PBE run on spinel copper thiochromite, initial symmetry I41/amd finished: net magnetization = 0.72 μB/atom [observed: saturation moment per atom = 0.71 μB (spinel)]
PBE run on CoFe2Pd (R3m) finished: net magnetization = 1.88 μB/atom
PBE run on CrHf2N4Ti (P2/m), +1.5% biaxial strain parallel to (100), zero out-of-plane strain finished: net magnetization = 0.00 μB/atom
r2SCAN run on neodymium oxyselenide (Nd2O2Se) (P-3m1), biaxially strained by -2% in the (0001) plane finished: net magnetization = 1.20 μB/atom